{"formula": "1T-NiTe₂", "sg": "P3̄m1, no. 164", "xc": "DFT (r2SCAN)", "Ni d-band mismatch vs. Cu (occupied states) [eV]": 0.44}